According to DFT-LDA, HfZrSn2S4Se4 in C2/m (remark: doubtful: it includes the strain energy of another functional's geometry) has a formation energy referenced to the P2/m phases of HfSnS2Se2 and ZrSnS2Se2 of 0.176 meV per atom.